First-principles data

Task: estimate the B2GP-PLYP-D3(BJ)//ωB97X-D3(BJ) result for the gas-phase dissociative ionization e⁻ + P(OEt)2 → P(OEt) + OEt⁺ (rearranged) + 2 e⁻ (remark: not checked against measurements).
Answer: thermochemical threshold energy at 0 K 9.83 eV

Task: estimate the ωB97M-V//ωB97X-D3(BJ) result for the gas-phase dissociative electron attachment e⁻ + PtCl4 → PtCl3 + Cl⁻ (remark: not checked against measurements).
Answer: thermochemical threshold energy at 0 K -1.97 eV

Q: What does PBE0-D3(BJ)//ωB97X-D3(BJ) give for the gas-phase ion-pair formation e⁻ + ZnEt(OtBu) → Zn(OtBu)⁻ + C2H5⁺ + e⁻ (remark: not checked against measurements)?
A: The thermochemical threshold energy at 0 K is 9.39 eV.

Q: What does PBE0-D3(BJ)//ωB97X-D3(BJ) give for the reaction Si(NH2)(g) + e⁻ → Si⁺(g) + NH2⁻(g) + e⁻ (remark: not checked against measurements)?
A: The thermochemical threshold energy at 0 K is 11.99 eV.

Q: What does PBE0-D3(BJ)//ωB97X-D3(BJ) give for the gas-phase dissociative ionization e⁻ + AlMe2(iBu) → AlMe2⁺ + iBu + 2 e⁻ (remark: not checked against measurements)?
A: The thermochemical threshold energy at 0 K is 9.39 eV.

Task: estimate the ωB97M-V//ωB97X-D3(BJ) result for the gas-phase dissociative electron attachment e⁻ + SiH3(NMe2) → SiH3 + NMe2⁻ (remark: not checked against measurements).
Answer: thermochemical threshold energy at 0 K 3.37 eV

Task: estimate the r2SCAN-D4//ωB97X-D3(BJ) result for the gas-phase dissociative electron attachment e⁻ + SnH2(iPr) → SnH(iPr) + H⁻ (remark: not checked against measurements).
Answer: thermochemical threshold energy at 0 K 1.47 eV

Task: estimate the PBE0-D3(BJ)//ωB97X-D3(BJ) result for the gas-phase ion-pair formation e⁻ + c-C4H8 → C4H7⁺ (SMILES [CH]1CCC1) + H⁻ + e⁻ (parent molecule: cyclobutane) (remark: not checked against measurements).
Answer: thermochemical threshold energy at 0 K 10.42 eV